First-principles data

## reaction 2 MoOF4(g) + 6 HI(g) → Mo(s) + MoO2F2(g) + 3 I2(g) + 6 HF(g)
ωB97M(2) with measured sublimation enthalpies results
remark: the same calculation in ωB97M-V missed its lab check
ΔH_rxn(298 K): 1.22 eV

## the reaction Ru(acac)2(CO)2(g) + 3/2 CH3OH(g) → Ru(s) + Hacac(g) + 3 CH3CHO(g) + 5/2 CO(g), Hacac: acetylacetone (enol), acac: acetylacetonate
ωB97M-V with measured sublimation enthalpies results
remark: this method missed its lab check
ΔH_rxn(298 K): 2.09 eV